First-principles data

tetragonal Y$_{2}$Pt$_{3}$AuSi$_{4}$ (No. 115) by r2SCAN -> maximum ρλ over the transport axes 21.4 ×10⁻¹⁶ Ω m²